AuAl in P-6m2, In(Al), 5.56% In substitution by DFT-r2SCAN → D(E) averaged from about 0.4 eV below to about 0.4 eV above EF 0.284 states/eV per atom
CsLiFeS2 in Cmme, As(S), substituted fraction x = 1/12 by DFT-HSE06 (remark: doubtful: the cells may be in different spin or electronic states, so their differences needn't come from the stated change) → calculated largest eigenvalue gap in the neighborhood of the Fermi level 1.570 eV, calculated occupied-unoccupied gap 1.570 eV
L12 TaCo3, (3 1 1) face, 6.5 Å slab by optB88-vdW → net spin moment 0.59 μB/atom
Ga4Al4As6BiSb in Pm by DFT-PBEsol → mass per unit volume 4.917 g cm⁻³, mean nearest-neighbour distance 2.482 angstrom, lattice parameter along the a axis 7.129 angstrom, cell length b 4.108 angstrom, cell length c 13.67 angstrom, angle β between the conventional lattice vectors a and c 100.0 deg
Na2NbF6 in P42/mnm, vanadium on the niobium site, substituted fraction x = 1/4 by DFT-r2SCAN → D(E) averaged from about 0.4 eV below to about 0.4 eV above EF 0.189 states/eV per atom, spin polarization near the Fermi level 10.85 %, total magnetic moment per cell 0.854 Bohr magnetons, largest single-site spin moment (m_max) 1.462 Bohr magnetons
MgAs2 in I4122, Ca(Mg), substituted fraction x = 1/8 by DFT-r2SCAN → calculated largest eigenvalue gap in the neighborhood of the Fermi level 1.071 eV, calculated occupied-unoccupied gap 1.071 eV
IrInO4 in P21/c, Cl(O) (next to 2 In and 1 Ir), substituted fraction x = 1/16 by DFT-r2SCAN → D(E) averaged from about 0.4 eV below to about 0.4 eV above EF 0.448 states/eV per atom
NaAuO2 in P21/m, Vac(Au)⁰, 32-atom supercell, referenced to the pure elements by MACE-MPA-0 (machine-learned potential) → defect formation energy 2.49 eV
Hf2Zn in I4/mmm, (1 0 0) face, 11.2 Å slab by DFT-HSE06 → D(E) averaged from about 0.2 eV below to about 0.2 eV above EF 0.692 states/eV per atom
Ti3Cu in Pm-3n, B(i)⁰, titanium-rich, 32 atoms/cell by r2SCAN+D3(BJ) → defect formation energy 0.75 eV
CsMgBr3 in P63/mmc, (10-10) surface, 6.5 Å film by DFT-HSE06 → E_surf 0.08 J m⁻²
MgAl4O7 in C2/c, neutral Mg interstitial, 48-atom cell by DFT-HSE06 → displacement d_max of the most displaced host atom 0.678 angstrom
ordered Sn0.5Si0.5O2 in Pc by SevenNet-0 (machine-learned potential) → arithmetic mean of the Voigt and Reuss shear moduli 16.18 GPa, VRH Young's modulus 38.28 GPa, maximum zone-centre vibrational frequency of the computational cell 1088 1/cm, Poisson's ratio (Voigt–Reuss–Hill average) 0.183, isotropic aggregate VP 3.638 km s⁻¹, transverse wave speed cT in a polycrystalline solid 2.266 km s⁻¹
Sc2InN in Cmcm by r2SCAN+D3(BJ)-ATM → formation energy from the elements -1.34 eV atom⁻¹
C40 TaSi2 in P6422 by MGGAC → D(E) averaged from about 0.4 eV below to about 0.4 eV above EF 0.271 states/eV per atom
Cu2CdIn2Se5 in Cm by DFT-HSE06 (remark: doubtful: it includes the strain energy of another functional's geometry) → formation energy from the elements -0.61 eV atom⁻¹
Hf5ZrRu6 in Cmmm by PET-OMat-S (machine-learned potential) → formation energy from the elements -0.77 eV atom⁻¹
Zn5S2SeTe2 in R3m, (11-20) face, 6.0 Å slab by HISS+SOC → electron affinity χ 3.07 eV
NiAg2Zn5 in I4/mmm by MACE-MPA-0 (machine-learned potential) (remark: doubtful: it relaxed to a cell whose proportions differ from the given one's by over 8%) → lowest ω_opt(Γ) (< 0 if imaginary) 67.72 1/cm
MgCoGa2 in P21/c, (0 1 0) face, 10.7 Å slab by TM (remark: doubtful: it includes the strain energy of another functional's geometry) → E_surf 1.88 J m⁻²
Y21Se12Cl2 in P1, small pair separation by DFT-HSE06 (remark: doubtful: it includes the strain energy of another functional's geometry) → defect–defect interaction energy (negative if attractive) 0.071 eV
MgCd2S3, (10-10) film, about 10 Å thick ({211} on the underlying cubic axes), with Mn for the outermost Cd by DFT-PBEsol → mean nearest-neighbour distance 2.425 angstrom, thickness between the outermost atoms 8.541 angstrom, shortest interatomic distance between a substituted site and the remainder of the film 2.253 angstrom
Zr2TiZn3, (101) film, about 12 Å thick ({310} on the underlying cubic axes), with Cd for the outermost Zn by DFT-r2SCAN (remark: doubtful: the cells may be in different spin or electronic states, so their differences needn't come from the stated change) → work function Φ 3.67 eV
W, Y(W), substituted fraction x = 1/32 by DFT-r2SCAN → D(E) averaged from about 0.4 eV below to about 0.4 eV above EF 0.399 states/eV per atom
KYTe2 in R-3m, (10-10) face, 7.7 Å slab by DFT-HSE06 → calculated bandgap energy 1.05 eV
Sb3Se4, Vac(Sb)⁰ (site 1 of 2) in a sheet, antimony-rich, 28 atoms/cell by BEEF-vdW (remark: doubtful: it includes the strain energy of another functional's geometry) → defect formation energy -1.28 eV
RuPdAs in F-43m, Ge(As), substituted fraction x = 1/16 by DFT-PBEsol → D(E) averaged from about 0.4 eV below to about 0.4 eV above EF 0.516 states/eV per atom
AgAl5 in P-3m1, (10-10) face, 9.9 Å slab by DFT-PBEsol → D(E) averaged from about 0.2 eV below to about 0.2 eV above EF 0.384 states/eV per atom
layered perovskite Sr2TiO4, Se(O) (next to 1 Ti), 5% Se substitution by DFT-HSE06 → lattice parameter along the a axis 3.905 angstrom, cell length c 12.95 angstrom, mean separation between the doped site and its nearest neighbour (NN) 2.582 angstrom, relative variation of the volume per atom 4.448 %
Ta3Mo5 in Im-3m by DFT-PBEsol → D(E) averaged from about 0.4 eV below to about 0.4 eV above EF 0.563 states/eV per atom
Ca4Ag2ZnGa in R-3m, (11-20) surface, 7.7 Å film by WC (remark: doubtful) → D(E) averaged from about 0.2 eV below to about 0.2 eV above EF 0.813 states/eV per atom
Cd4ZnSTe4 in Imm2 by vdW-DF → direction-averaged hole mass mh (harmonic mean) 0.205 m0